DFT results

scalar-relativistic LDA predicts that the Ru + I system (two neutral atoms in free space) (for the lowest-energy unrestricted determinant found) (remark: unlike r2SCAN's) has a net number of unpaired electrons at 0.45 Å of 1, a net number of unpaired electrons at 0.5 Å of 3 and a net number of unpaired electrons at 1.6 Å of 1. rev-vdW-DF2//r²SCAN+rVV10 gives the reaction OH* + BuPO3H2 → O2P(OH)Bu* + H2O (BuPO3H2 = butylphosphonic acid) on amorphous Ta2O5 with 4.7 OH per nm² (1.27 nm² cell) (remark: not checked against measurements; one patch of a glass that a learned potential made; the slab has a lower form) an energy of the adsorbed products relative to the separated reactants of -1.93 eV, a ΔE, separated reactants → separated products of -0.74 eV and a reaction energy for desorption of the gaseous product of 1.20 eV. CCSD(T)//ωB97X-D3(BJ) gives the AlO + H⁺ + 2e⁻ channel in the electron ionization of gas-phase Al(O)H (remark: not checked against measurements) a 0 K thermochemical limit for the reaction of 16.76 eV. LAK on r²SCAN geometries predicts that a Ga atom (bonded to 4 O; 3.43 Å from the defect) at an O vacancy holding one H (charge +1; as H on metal; the missing O was bonded to 2 In and 1 Ga; nearest metals Ga at 1.9 Å, In at 2.0 Å, In at 2.1 Å, Ga at 3.4 Å and In at 3.6 Å) in amorphous indium gallium oxide with an atomic In:Ga ratio of 2:1 (remark: such values missed their lab check; a learned potential made the glass) has a ⁷¹Ga NMR quadrupolar coupling parameter C_Q of -11.5 MHz. optB88-vdW//rev-vdW-DF2 predicts that cyclo[CH(O)CHCHCHCHCH](ads) on Mo(110) (remark: the same calculation in rev-vdW-DF2 missed its lab check) has a formation energy referenced to gas-phase H2O, CH4 and H2 of 3.95 eV. r²SCAN+rVV10 gives the reaction MoCl5 → MoCl4* + Cl* at a full inhibitor layer of trimethylamine (bound by NMe3 → C3H8N* + ½ H2; 3.4 per nm²) on clean (110) surface of tungsten (simulation cell cross-section 1.48 nm²) a transition-state Mo–Cl distance (reacting atoms) of 3.10 Å, a transition-state Mo–W distance (reacting atoms) of 3.19 Å and a transition-state Cl–W distance (reacting atoms) of 2.46 Å. PBEsol on r²SCAN geometries gives Mo_i in amorphous WSi2 (relaxed from the largest voids, site-averaged) (remark: not checked against measurements; a learned potential made the glass) a solution energy with bulk molybdenum as the reference state of -0.46 eV. HSE06 ΔSCF on r²SCAN+rVV10 geometries gives a Br atom (bonded to Ga of the surface; accepting an H bond from O) of reacted HBr (split into Br (on Ga) and H (on O)) on amorphous InGaZnO4 with 6.9 OH groups/nm² (areal coverage of 0.86 per square nanometer) (remark: not checked against measurements; one small patch, and a learned potential made the glass; the surface is metastable, as it has a lower form; other products may be lower) a Br 3d5/2 core-level shift with respect to H-bound Br in gaseous HBr of -3.24 eV. rev-vdW-DF2 predicts that CH3C(CH2)CH2* on Ru(10-15) (remark: this method missed its lab check) has an E_form using CH4 gas and H2 gas as references of 1.53 eV. PBEsol predicts that the band of the bend of CH bonded to two C (the 5th highest in wavenumber of 6 such; one mode per cell) at the reacting site after the step O-H* + SiPh(OMe)3 → O-SiPh(OMe)2* + MeOH on amorphous SiO2 with 4.1 OH/nm² (supercell cross-section 1.5 nm²) (remark: not checked against measurements; one small patch, and a learned potential made the glass; the product may have lower forms; rough, from few k-points) has a total in-plane IR intensity per cell (both components added) of 0.3 km/mol. B2GP-PLYP-D3(BJ)//ωB97X-D3(BJ) predicts that the gas-phase DI channel e⁻ + SnF3 → 2e⁻ + SnF2⁺ + F (remark: not checked against measurements) has a 0 K thermochemical limit for the reaction of 13.61 eV. optB88-vdW//rev-vdW-DF2 predicts that the elementary step CH3NCH* + * → CH3N* + CH* on Al-terminated RuAl(100) (remark: not checked against measurements) has a reaction energy for separately adsorbed reactants and products of 0.68 eV. HSE06 predicts that an oxygen-site vacancy next to substitutional titanium on the hafnium site in monoclinic hafnium oxide (charge +1, spin 1/2, on the O site with 3 Hf at a mean 2.08 Å, about C1 symmetry, nucleus: Hf with 7 O at 2.04 to 2.24 Å, 3.43 Å from the atom with the most spin) has a Voronoi spin population of the atom of 0.001 electrons and a d-orbital spin population in the atom's PAW sphere of 0.001 electrons. rev-vdW-DF2 gives Ti(CH3C(CH2)CH3)Cl3 adsorbed on Al-terminated γ-TiAl(110) (remark: this method missed its lab check; some starts fell apart, so it may be short-lived) an energy of formation from Ti(s), CH4(g), HCl(g) and H2(g) of -2.70 eV. harmonic transition-state theory on r²SCAN+rVV10//rev-vdW-DF2 predicts that the reaction cyclo[C(CH3)(Si)CHCHCHCH]* → (MeCp)* + Si* on Si-terminated PtSi(011) (axes b < a < c) (remark: the same calculation in rev-vdW-DF2 missed its lab check on barriers) has a log10 k_fwd (s⁻¹) at 200 °C of 4.5, a log10 k_fwd (s⁻¹) at 300 °C of 6.3, a log10 k_fwd (s⁻¹) at 400 °C of 7.6 and a log10 of the reverse rate coefficient in s⁻¹ per surface site at 300 °C, for unit coverages of the reacting species of 4.7. rev-vdW-DF2 gives loss of one H atom from adsorbed CH3N to the surface, forming CH2N* and H*, on Si-terminated Mo3Si(110) a C-H bond length in the transition state (breaking bond) of 1.64 Å, a ν_imag of the transition state (magnitude, slab frozen) of 851 cm-1, a Q_ads^TS (Bader, net) of -1.29 e and a zero-point energy correction to the forward activation energy of -0.14 eV. transition-state theory on CCSD(T)//PBE0-D3(BJ) predicts that the gas-phase reaction SnH3(NH2) → SnH2 + NH3 (remark: not checked against measurements) has a base-10 logarithm of the high-pressure limiting rate constant (in s⁻¹) at 200 °C of -9.4, a base-10 logarithm of the high-pressure limiting rate constant (in s⁻¹) at 300 °C of -5.4 and a base-10 logarithm of the high-pressure limiting rate constant (in s⁻¹) at 400 °C of -2.6. transition-state theory on rev-vdW-DF2//r²SCAN+rVV10 predicts that the reaction Ru(tmm)(CO)3 → Ru(tmm)(CO)2* + CO* (Ru(tmm)(CO)3 = tricarbonyl(trimethylenemethane)ruthenium) at a full inhibitor layer of acetylacetone (enol) (bound by Hacac → C5H7O2* + ½ H2; 3.4 per nm²) on clean TiN(100) (cell footprint 1.78 nm², gas pressure set to 10 Pa) (remark: not checked against measurements; from a constrained structure, not a true saddle; its electronic state is in doubt; the final products' energy is unknown; with estimated vibrations) has a log10 of the net rate per site in s⁻¹ at 150 °C, for this reaction in the absence of competing ones of -40.3, a log10 of the net rate per site in s⁻¹ at 250 °C, for this reaction in the absence of competing ones of -33.1 and a log10 of the net rate per site in s⁻¹ at 350 °C, for this reaction in the absence of competing ones of -28.1. PBEsol gives the band of the antisymmetric deformation of SiH3 bonded to C (the lower in wavenumber of 2 such; one mode per cell) at the reacting site after the step SiH4(g) → SiH3* + H* (at two bonded surface atoms (bare Si and bare C)) on otherwise H-terminated 4H-SiC(11-20) (supercell cross-section 1.1 nm²) (remark: the product may have lower forms) a harmonic wavenumber of 892 cm-1. RPBE on r²SCAN+rVV10 geometries predicts that lone rhodium adatom on suspended monolayer 1H-WS2 with a tungsten monovacancy (remark: not checked against measurements; a trap on the path costs more to leave; leaving the opening costs more) has a permeation barrier across the sheet, referenced to the landing site of 0.07 eV. HISS gives a Si dangling bond (backed by two Si and one O) near the interface of SiO2 on Si(001) (1.2 Å into the Si from interface 1, total charge 0, reaction: Si-H + H′2 → Si-H′ + HH′) (remark: one path at one site in one model; the same calculation in HSE06 missed its lab check) an ETS − EIS of 2.23 eV, a reverse reaction barrier of 1.69 eV and a ΔE_rxn of 0.54 eV. PBE0-D3(BJ) on r²SCAN+rVV10 geometries gives the reaction Si-CH3 + H2S → Si-SH + CH4 of one molecule with one Si-CH3 bond in amorphous hydrogenated silicon carbonitride (a-SiCN:H) containing 39 at.% hydrogen (Si36N22C28H54 model) (local environment of one bond selected as typical: 1.87 Å long, 1 H and 3 C on the attacked Si, 3 H and 1 Si on the outgoing C, whose other bonds lie at 105°, 113° and 114° to it) (remark: the glass is a bond-switching model; the highest of 2 saddles) a calculated transition-state band gap at Γ of 3.37 eV. r²SCAN on r²SCAN+rVV10 geometries gives one Xe atom in hydrogenated amorphous silicon carbide (SiC:H) with 42% H (modelled as Si40C44H60) (at one cell's bottleneck, centred 1.45 Å from the nearest atom of the undisturbed glass, closest contact Xe to H 2.53 Å) (remark: not checked against measurements; the glass is a bond-switching model) an ETS − E_gas for permeation (TS: highest point of the easiest path through the glass, gas: free-gas reference state) of 2.56 eV and a diffusion energy barrier ΔE_diff (top of the easiest pathway through the glass, with the lowest-energy site as zero) of 2.07 eV. r²SCAN on HSE06 geometries gives an oxygen interstitial next to substitutional carbon on the aluminum site in α-alumina [#167] (charge 0, spin 1/2, about C1 symmetry, nucleus: Al with 6 O at 1.82 to 2.05 Å, 1.82 Å from the atom with the most spin) (remark: this charge is never the stable one) a ²⁷Al nuclear quadrupole coupling constant (NQCC) of -3.59 MHz and a Voronoi spin population of the atom of -0.003 electrons. r²SCAN+rVV10 predicts that layered hexagonal (held flat) AlN with Zn on 16.7% of the cation sites and Zr on 16.7% of the cation sites (stress-free, one quasi-random Al32Zn8Zr8N48 cell) (remark: the same calculation in HSE06 missed its lab check) has a calculated bandgap energy (counting any defect levels) of 0.84 eV. harmonic transition-state theory on r²SCAN+rVV10//rev-vdW-DF2 predicts that the reaction CHNH2* → CNH2* + H* on Al/Co-terminated CoAl(110) (remark: the same calculation in rev-vdW-DF2 missed its lab check on barriers; the saddle is mainly another motion than the bond's breaking; the slab's lower magnetic state isn't used) has a log10 k_fwd (s⁻¹) at 200 °C of 10.9, a log10 k_fwd (s⁻¹) at 300 °C of 11.3, a log10 k_fwd (s⁻¹) at 400 °C of 11.6 and a log10 of the reverse rate coefficient in s⁻¹ per surface site at 300 °C, for unit coverages of the reacting species of 0.2. HSE06 ΔSCF on r²SCAN+rVV10 geometries gives a Si atom (in C3H9Si; bonded to 3 C, and to Si of the surface) of the adsorbed product of the step Si-H* + SiMe3(NMe2) → Si-SiMe3* + HNMe2 on Si(111) slab with every first-layer Si singly terminated by H (areal coverage of 0.87 per square nanometer) (remark: its lab check passed, but had no case like this; the product may have lower forms) a binding energy Eb of the silicon 2p3/2 level with respect to the vacuum level of the surface without adsorbates (calibrated to one measured line) of 104.58 eV and a Si 2p3/2 relative binding energy (substrate line set to zero) of 0.51 eV. harmonic transition-state theory on rev-vdW-DF2 gives the reaction IrCl* → Ir* + Cl* on Ir(111) precovered with 7.8 CO per nm² (cell cross-section 1.03 nm^2) (remark: this method missed its lab check on clean surfaces' barriers; the layer rearranges into a higher form than its reference, and a lower one may exist) a log10 k_fwd (s⁻¹) at 200 °C of -2.4, a log10 k_fwd (s⁻¹) at 300 °C of 0.1, a log10 k_fwd (s⁻¹) at 400 °C of 1.9 and a log10 of the reverse rate coefficient in s⁻¹ per surface site at 300 °C, for unit coverages of the reacting species of 7.3. RPBE//rev-vdW-DF2 gives the reaction CH3CH2OH* + F* → CH3CH2O* + HF* on Rh(111) (remark: not checked against measurements) a reaction energy for separately adsorbed reactants and products of -0.15 eV. rev-vdW-DF2//r²SCAN+rVV10 predicts that the reaction pyridine → C5H5N* (in which its C bonds to the surface's O) on disordered RuO2 layer on Ru(0001), with 3.8 OH per nm² (a model of ruthenium's native oxide) (1.57 nm² cell) (remark: not checked against measurements; its electronic state is in doubt; one patch of a glass that a learned potential made) has an energy of the adsorbed products relative to the separated reactants of -0.14 eV. ωB97M-V//ωB97X-D3(BJ) predicts that the gas-phase dissociative electron attachment e⁻ + BMe2(OSiH3) → BMe(OSiH3)⁻ (rearranged) + CH3 (remark: not checked against measurements) has a 0 K thermochemical limit for the reaction of 2.58 eV. HSE06-D3(BJ) on r²SCAN+rVV10 geometries gives an antiparallel ZrSe2/GaSe heterobilayer with AbbA CbA stacking (ZrSe2 on top) (anion positions in capital letters, lowest plane first, strained to remove the lattice mismatch) (remark: not checked against measurements; sensitive to the layer spacing, which this method didn't relax) a stacking energy relative to AbbA BaC of -29.10 meV per unit cell.